With DFT (PBEsol), we obtain for CdSrCrSnO6 [F-43m] a near-EF spin polarization of 95.65 % and a maximum local spin moment of 1.828 Bohr magnetons. Calculations on FeCl2F6 [R-3] (lattice parameters set to OsCl2F6 values) with rev-vdW-DF2 yield a near-EF spin polarization of 93.24 % and a maximum local spin moment of 2.259 Bohr magnetons. Calculations on Hf3FeIr2 [P4/mmm] (+2.4% biaxial strain in the (001) plane, other dimensions held) with DFT-LDA yield a near-EF spin polarization of 24.42 % and a maximum local spin moment of 1.113 Bohr magnetons. Calculations on pyrite-type MnTe2 [Pa-3] with rev-vdW-DF2 (remark: doubtful: differences from other cells or methods may come from unequal k-meshes, smearings or other settings) yield a near-EF spin polarization of -67.72 %. Calculations on MnWP2 [P63/mmc] with r2SCAN meta-GGA (remark: doubtful) yield a near-EF spin polarization of -34.91 %, an arithmetic mean of the Voigt and Reuss shear moduli of 119.2 GPa, an isotropic Young's modulus in the Voigt–Reuss–Hill (VRH) scheme of 285.1 GPa, an elastic constant C11 of 264.6 GPa, an elastic constant C12 of 61.67 GPa and an elastic constant C13 of 118.2 GPa. With r2SCAN meta-GGA, we obtain for SrCaCoMoO6 [I-4] (remark: doubtful: two programs disagree under PBEsol) a near-EF spin polarization of -97.22 %. With r2SCAN meta-GGA, we obtain for BaLaFeTaO6 [I-4] (-2.4% uniaxial strain along [100]) a near-EF spin polarization of -100 %. Calculations on FeCo2PtN [P4/mmm] (-2% (001) biaxial strain) with DFT (PBEsol) yield a near-EF spin polarization of -51.05 %, a maximum local spin moment of 2.609 Bohr magnetons, a mL (most magnetic element) of 0.039 Bohr magnetons, an energy relative to the unstrained structure of 15.01 meV/atom and an average in-plane stress (σxx + σyy)/2 (tensile > 0) of -11.64 GPa.